DFT results

Task: estimate the r²SCAN ΔSCF result for an In atom (with a share of the trapped electrons; neighbours O at 2.09, 2.13, 2.17 and 2.32 Å; nearest metal Ga at 2.59 Å; 1.65 Å from the defect) at an O vacancy (charge 0; the missing O was bonded to 3 In and 1 Ga; nearest metals In at 1.7 Å, Ga at 2.1 Å, In at 2.3 Å, In at 2.4 Å and Ga at 3.0 Å) in amorphous In-Ga oxide (In:Ga = 1:2) (remark: not checked against measurements; a learned potential made the glass).
Answer: core-electron binding energy shift ΔCEBE of In 3d from the In mean in the defect-free film -0.36 eV

Task: estimate the LAK ΔSCF on r²SCAN geometries result for an In atom (with a share of the trapped electrons; neighbours O at 2.15, 2.19, 2.23, 2.25 and 2.51 Å; nearest metal Ga at 2.87 Å; 5.15 Å from the defect) at interstitial H (charge -1; as a hydroxyl; nearest metals In at 2.4 Å, In at 2.6 Å, In at 2.8 Å, In at 2.8 Å and In at 3.5 Å) in a-In-Ga-O (cation ratio In:Ga = 3:1) (remark: not checked against measurements; a learned potential made the glass; it may ionize in a larger cell; metals trap two of the electrons, and in HSE06 such forms are almost never as stable as charge +1; includes a lasting rearrangement of the glass; without the cell's charged background, about 0.2 eV higher per unit of positive charge).
Answer: core-electron binding energy shift ΔCEBE of In 3d from the In mean in the defect-free film -0.61 eV